DFT results

the second intermediate in the aqueous cleavage of the Si-C bond of SiF3-CF3 (a cluster model of a low-k film, as made or after a plasma) by HF2⁻ (3 further explicit waters, etchant at 1 mol/L, associative path; at this point: adduct) was studied in B3LYP-D4/C-PCM, where its Si-C distance (bond to the leaving group) equals 2.001 Å. A surface Hf atom (bonded to 6 O, and to N of the adsorbate; 1.1 Å below the adsorbate-free surface's top heavy atom; one of 2 alike) beside the adsorbed product of the step O-H* + Ta(NMe2)5 → O-Ta(NMe2)4* + HNMe2 on hydroxylated monoclinic HfO$_{2}$(001) surface (7.6 bridging OH/nm²) (surface concentration Γ = 0.95 nm⁻²) was studied in r2SCAN ΔSCF on r2SCAN+rVV10 geometries (remark: its lab check passed, but had no case like this; the product may have lower forms; less sure for a transition metal in a compound), where its core-level Hf 4f7/2 binding-energy shift (relative to the substrate's own line) equals -0.22 eV, its initial-state part of the Hf 4f7/2 shift (relative to the substrate's own line) equals -0.21 eV and its final-state (screening) part of the Hf 4f7/2 shift (relative to the substrate's own line) equals -0.01 eV. The reaction Zn* + 2 F* + THF(g) → Zn vacancy + ZnF2(THF)(g) at a top Zn atom (originally bonded to 5 F) on ZnF$_{2}$ (110) (1.65 nm² surface cell) was studied in ωB97M-V//r2SCAN+rVV10 (remark: not checked against measurements), where its overall reaction energy per atom removed equals 3.00 eV. Within r²SCAN, polar orthorhombic (Pca21) ZrO$_{2}$ with Ga on 12.5% of the cation sites and compensating vacancies on 3.12% of the O sites (polar-phase (111) in-plane lattice, ε$_{∥}$ = 0%, this phase in its lowest-energy epitaxial orientation, single quasirandom Zr$_{28}$Ga$_{4}$O$_{62}$ supercell) (remark: not checked against measurements; the polar phase is strongly distorted; the best-oriented polar phase is strongly distorted) is found to have an energy relative to the polar Pca21 film of -2.0 meV per formula unit.